With DD-PBE0 on HSE06 geometries, we obtain for Nb on Zr's site next to Sr on Zr's site in monoclinic ZrO2 (P21/c) (charge 0, spin 1/2, about C1 symmetry, nucleus: Zr with 7 O at 2.03 to 2.25 Å, 3.12 Å from the atom with the most spin) (remark: this charge is never the stable one; the isotropic part is numerically unsure by about 3 MHz; the isotropic part lacks core polarization) an isotropic hyperfine parameter a for zirconium-91 of 4.18 MHz.